According to r2SCAN+rVV10, chalcopyrite LiInS2 (I-42d) has a bulk modulus of 43 GPa.